DFT results

With HSE, we obtain for the Pt_Ti defect in rutile (TiO₂) (charge +1, spin 1/2, about C1 symmetry, nucleus: Pt with 6 O at 1.90 to 1.99 Å, part of the defect, 1.9 Å from the atom with the most spin) (remark: transition-metal guests' couplings missed their lab check; much of the isotropic part may be the PAW potential's error; the orbital term is left out, and may be large) a principal component of A(¹⁹⁵Pt) with the smallest absolute value of -383 MHz, a platinum-195 hyperfine interaction principal value of second-largest magnitude of -394 MHz, a ¹⁹⁵Pt hyperfine A-tensor eigenvalue of greatest magnitude of -818 MHz and a core-polarization contribution to the isotropic ¹⁹⁵Pt hyperfine coupling of -644 MHz.